Calculated properties

compound	symmetry	functional	V/N [Å^3/atom]
tetragonal AgYSe2	I41/amd	HSEsol	23.6